[DFT (r2SCAN)] orthorhombic BaCu2Al5 [Immm, No. 71]: σ_abs/V for a small spherical nanoparticle in water at λ = 400–700 nm = 9.7 μm²/μm³, σ_abs/V for a small spherical nanoparticle in water at λ = 700–1350 nm = 4.5 μm²/μm³
[DFT (r2SCAN)] orthorhombic RhCuZnGa [Pmmm, No. 47]: σ_abs/V for a small spherical nanoparticle in water at λ = 400–700 nm = 23 μm²/μm³, σ_abs/V for a small spherical nanoparticle in water at λ = 700–1350 nm = 5.8 μm²/μm³
[DFT (r2SCAN)] Hf6CuTe2 [P-62m]: σ_abs/V for a small spherical nanoparticle in water at λ = 400–700 nm = 14 μm²/μm³, σ_abs/V for a small spherical nanoparticle in water at λ = 700–1350 nm = 4.6 μm²/μm³
[DFT (r2SCAN)] Hf6Ni16Si7 [Fm-3m]: σ_abs/V for a small spherical nanoparticle in water at λ = 400–700 nm = 15 μm²/μm³, σ_abs/V for a small spherical nanoparticle in water at λ = 700–1350 nm = 6.2 μm²/μm³
[DFT (r2SCAN)] orthorhombic LaCuGa [Pnma, No. 62]: σ_abs/V for a small spherical nanoparticle in water at λ = 400–700 nm = 16 μm²/μm³, σ_abs/V for a small spherical nanoparticle in water at λ = 700–1350 nm = 5.4 μm²/μm³
[DFT (r2SCAN)] NbRhPt2 [P4/mmm]: σ_abs/V for a small spherical nanoparticle in water at λ = 400–700 nm = 6.2 μm²/μm³, σ_abs/V for a small spherical nanoparticle in water at λ = 700–1350 nm = 2.6 μm²/μm³
[DFT (r2SCAN)] monoclinic Cu3Ag2Au2 [C2/m, No. 12]: σ_abs/V for a small spherical nanoparticle in water at λ = 400–700 nm = 31 μm²/μm³, σ_abs/V for a small spherical nanoparticle in water at λ = 700–1350 nm = 1.1 μm²/μm³
[DFT (r2SCAN)] tetragonal MgRh4CuGa2 [P4/mmm, No. 123]: σ_abs/V for a small spherical nanoparticle in water at λ = 400–700 nm = 18 μm²/μm³, σ_abs/V for a small spherical nanoparticle in water at λ = 700–1350 nm = 6.9 μm²/μm³
[r2SCAN+rVV10] cubic Ba3GaO [Pm-3m, No. 221]: σ_abs/V for a small spherical nanoparticle in water at λ = 400–700 nm = 27 μm²/μm³, σ_abs/V for a small spherical nanoparticle in water at λ = 700–1350 nm = 12 μm²/μm³
[DFT (r2SCAN)] hexagonal CoTe [P6_3/mmc, No. 194]: σ_abs/V for a small spherical nanoparticle in water at λ = 400–700 nm = 16 μm²/μm³, σ_abs/V for a small spherical nanoparticle in water at λ = 700–1350 nm = 5.4 μm²/μm³
[DFT (r2SCAN)] rhombohedral Sc4Pd2PtAg [R-3m, No. 166]: σ_abs/V for a small spherical nanoparticle in water at λ = 400–700 nm = 31 μm²/μm³, σ_abs/V for a small spherical nanoparticle in water at λ = 700–1350 nm = 6.3 μm²/μm³
[DFT (r2SCAN)] tetragonal TaNbNiPd [P4mm, No. 99]: σ_abs/V for a small spherical nanoparticle in water at λ = 400–700 nm = 9.5 μm²/μm³, σ_abs/V for a small spherical nanoparticle in water at λ = 700–1350 nm = 3.9 μm²/μm³
[DFT (r2SCAN)] cubic Mn2MoAl [Fm-3m, No. 225]: σ_abs/V for a small spherical nanoparticle in water at λ = 400–700 nm = 9.7 μm²/μm³, σ_abs/V for a small spherical nanoparticle in water at λ = 700–1350 nm = 4.4 μm²/μm³
[DFT (r2SCAN)] CaNiCu2 [R3m]: σ_abs/V for a small spherical nanoparticle in water at λ = 400–700 nm = 20 μm²/μm³, σ_abs/V for a small spherical nanoparticle in water at λ = 700–1350 nm = 7.8 μm²/μm³
[DFT (r2SCAN)] tetragonal Eu2GaO3F [P4/nmm, No. 129]: σ_abs/V for a small spherical nanoparticle in water at λ = 400–700 nm = 8.7 μm²/μm³, σ_abs/V for a small spherical nanoparticle in water at λ = 700–1350 nm = 2.1 μm²/μm³
[DFT (r2SCAN)] tetragonal ZrPt5P [P4/mmm, No. 123]: σ_abs/V for a small spherical nanoparticle in water at λ = 400–700 nm = 9.5 μm²/μm³, σ_abs/V for a small spherical nanoparticle in water at λ = 700–1350 nm = 3.3 μm²/μm³
[DFT (r2SCAN)] orthorhombic NbVW2 [Immm, No. 71]: σ_abs/V for a small spherical nanoparticle in water at λ = 400–700 nm = 12 μm²/μm³, σ_abs/V for a small spherical nanoparticle in water at λ = 700–1350 nm = 4.3 μm²/μm³
[r2SCAN+U] trigonal Sr3CrTa2O9 [P-3m1, No. 164]: σ_abs/V for a small spherical nanoparticle in water at λ = 400–700 nm = 1.3 μm²/μm³, σ_abs/V for a small spherical nanoparticle in water at λ = 700–1350 nm = 21 μm²/μm³
[r2SCAN+rVV10] cubic CaY6Te8 [Fm-3m, No. 225]: σ_abs/V for a small spherical nanoparticle in water at λ = 400–700 nm = 6.8 μm²/μm³, σ_abs/V for a small spherical nanoparticle in water at λ = 700–1350 nm = 24 μm²/μm³
[DFT (r2SCAN)] RhIrO4 [Cmmm]: σ_abs/V for a small spherical nanoparticle in water at λ = 400–700 nm = 11 μm²/μm³, σ_abs/V for a small spherical nanoparticle in water at λ = 700–1350 nm = 13 μm²/μm³
[DFT (r2SCAN)] YCu2Al [Fm-3m]: σ_abs/V for a small spherical nanoparticle in water at λ = 400–700 nm = 18 μm²/μm³, σ_abs/V for a small spherical nanoparticle in water at λ = 700–1350 nm = 6.7 μm²/μm³
[DFT (r2SCAN)] rhombohedral Y3Cu7Al2 [R-3m, No. 166]: σ_abs/V for a small spherical nanoparticle in water at λ = 400–700 nm = 28 μm²/μm³, σ_abs/V for a small spherical nanoparticle in water at λ = 700–1350 nm = 4.6 μm²/μm³
[DFT (r2SCAN)] Ca6Ag5Sn [Immm]: σ_abs/V for a small spherical nanoparticle in water at λ = 400–700 nm = 39 μm²/μm³, σ_abs/V for a small spherical nanoparticle in water at λ = 700–1350 nm = 5.7 μm²/μm³
[DFT (r2SCAN)] tetragonal ZrMnIr2 [P4/mmm, No. 123]: σ_abs/V for a small spherical nanoparticle in water at λ = 400–700 nm = 8.1 μm²/μm³, σ_abs/V for a small spherical nanoparticle in water at λ = 700–1350 nm = 4.1 μm²/μm³